At the scalar-relativistic Hartree-Fock level, the Ba–Au pair (neutral atoms, isolated) (lowest-energy state found, with respect to the isolated atoms) (remark: not checked against measurements) shows an interaction energy (0.9 Å apart) of 576.8 eV, an interaction energy (1 Å apart) of 363.0 eV, an interaction energy (1.1 Å apart) of 230.2 eV, an interaction energy (1.2 Å apart) of 147.7 eV, an interaction energy (1.3 Å apart) of 96.06 eV and an interaction energy (1.4 Å apart) of 63.18 eV. According to scalar-relativistic CCSD(T), the Ar–Sb pair (neutral atoms, isolated) (lowest-energy state found, with respect to the isolated atoms) (remark: not checked against measurements) has an interaction energy (0.4 Å apart) of 3031.7 eV, an interaction energy (0.45 Å apart) of 2207.3 eV, an interaction energy (0.5 Å apart) of 1655.8 eV, an interaction energy (0.6 Å apart) of 981.5 eV, an interaction energy (0.7 Å apart) of 584.3 eV and an interaction energy (0.8 Å apart) of 363.8 eV. According to scalar-relativistic ωB97M-V, the Ca–Ag pair (neutral atoms, isolated) (lowest-energy state found, with respect to the isolated atoms) (remark: not checked against measurements) has an interaction energy (2 Å apart) of 1.857 eV, an interaction energy (2.2 Å apart) of 0.337 eV and an interaction energy (2.4 Å apart) of -0.459 eV. At the scalar-relativistic Hartree-Fock level, the He–Ru pair (neutral atoms, isolated) (lowest-energy state found, with respect to the isolated atoms) (remark: not checked against measurements) shows an interaction energy (0.3 Å apart) of 792.3 eV, an interaction energy (0.35 Å apart) of 557.3 eV, an interaction energy (0.4 Å apart) of 396.7 eV, an interaction energy (0.45 Å apart) of 286.0 eV, an interaction energy (0.5 Å apart) of 209.3 eV and an interaction energy (0.6 Å apart) of 117.3 eV. At the scalar-relativistic Hartree-Fock level, an isolated pair of neutral C and Os atoms (lowest electronic state found, relative to the separate atoms) (remark: not checked against measurements; lacks spin-orbit coupling, which matters here) shows an interaction energy (0.8 Å apart) of 126.4 eV, an interaction energy (0.9 Å apart) of 71.88 eV, an interaction energy (1 Å apart) of 39.78 eV, an interaction energy (1.1 Å apart) of 21.12 eV, an interaction energy (1.2 Å apart) of 10.21 eV and an interaction energy (1.3 Å apart) of 3.933 eV. According to scalar-relativistic PBE0, an isolated pair of neutral Ga and Nb atoms (lowest electronic state found, relative to the separate atoms) (remark: not checked against measurements) has an interaction energy (2.2 Å apart) of -1.217 eV and an interaction energy (2.4 Å apart) of -1.843 eV. According to scalar-relativistic LDA, the Ca–Cr pair (neutral atoms, isolated) (lowest-energy state found, with respect to the isolated atoms) (remark: not checked against measurements) has an interaction energy (1.1 Å apart) of 41.97 eV, an interaction energy (1.2 Å apart) of 26.18 eV, an interaction energy (1.3 Å apart) of 16.01 eV, an interaction energy (1.4 Å apart) of 9.582 eV, an interaction energy (1.5 Å apart) of 5.674 eV and an interaction energy (1.6 Å apart) of 3.427 eV. According to scalar-relativistic PBE0, the S–In pair (neutral atoms, isolated) (lowest-energy state found, with respect to the isolated atoms) (remark: not checked against measurements) has an interaction energy (1.3 Å apart) of 32.59 eV, an interaction energy (1.4 Å apart) of 20.58 eV, an interaction energy (1.5 Å apart) of 12.26 eV, an interaction energy (1.6 Å apart) of 6.525 eV, an interaction energy (1.8 Å apart) of 0.098 eV and an interaction energy (2 Å apart) of -2.477 eV.